Computed values

Compound  Symmetry  Theory  Result
RbNp(PO4)2  C2/m  r2SCAN+U  nearest neighbours (P–O) 1.48 Å; nearest neighbours (Np–O) 2.08 Å; nearest neighbours (Rb–O) 3.00 Å
TaWCr2  Fm-3m  r2SCAN  nearest neighbours (Ta–Cr) 2.64 Å; nearest neighbours (W–Cr) 2.64 Å
lanthanum ruthenium germanide La4RuGe3  Pmm2  r2SCAN  nearest neighbours (La–Ru) 2.39 Å; nearest neighbours (Ge–Ge) 2.66 Å; nearest neighbours (Ru–Ge) 2.76 Å; nearest neighbours (La–Ge) 3.10 Å
LiLaSbH  P4/nmm  r2SCAN  nearest neighbours (La–H) 2.48 Å; nearest neighbours (Li–Sb) 2.81 Å
indium uranium chloride InUCl5  C2/c  r2SCAN+U  nearest neighbours (U–Cl) 2.57 Å; nearest neighbours (In–Cl) 3.04 Å
Fe3OF5  P2_1  r2SCAN+U  nearest neighbours (Fe–O) 1.81 Å; nearest neighbours (Fe–F) 1.95 Å
CsInBrCl  R3m  r2SCAN+rVV10  nearest neighbours (In–Cl) 3.25 Å; nearest neighbours (In–Br) 3.28 Å; nearest neighbours (Cs–Cl) 3.41 Å
ZrVFe  Amm2  r2SCAN  nearest neighbours (V–V) 2.51 Å; nearest neighbours (V–Fe) 2.52 Å; nearest neighbours (Zr–Fe) 2.95 Å
cesium zinc chloride Cs6ZnCl8  R-3  r2SCAN+rVV10  nearest neighbours (Zn–Cl) 2.52 Å; nearest neighbours (Cs–Cl) 3.36 Å
Er-Mg compound Er5Mg24  I-43m  r2SCAN  nearest neighbours (Mg–Mg) 2.86 Å; nearest neighbours (Er–Mg) 3.21 Å
Sc-Cu-Ga compound Sc3Cu2Ga3  Cmcm  r2SCAN  nearest neighbours (Cu–Ga) 2.39 Å; nearest neighbours (Sc–Ga) 2.87 Å
Na2PuGeTe4  P2/m  r2SCAN+rVV10  nearest neighbours (Ge–Te) 3.00 Å; nearest neighbours (Pu–Te) 3.03 Å; nearest neighbours (Na–Te) 3.20 Å
zirconium zinc antimonide Zr5ZnSb2  I4/mcm  r2SCAN  nearest neighbours (Zn–Zn) 2.77 Å; nearest neighbours (Zr–Zr) 2.77 Å; nearest neighbours (Zr–Zn) 2.88 Å; nearest neighbours (Zr–Sb) 2.92 Å
GaTeBr  Cmc2_1  r2SCAN+rVV10  nearest neighbours (Ga–Br) 2.33 Å; nearest neighbours (Ga–Te) 2.63 Å
CuTa2O6  Pmmm  r2SCAN  nearest neighbours (Ta–O) 1.92 Å; nearest neighbours (Cu–O) 1.95 Å
cesium lanthanum palladium oxide CsLaPdO3  C2/m  r2SCAN  nearest neighbours (Pd–O) 2.02 Å; nearest neighbours (La–O) 2.42 Å; nearest neighbours (Cs–O) 2.93 Å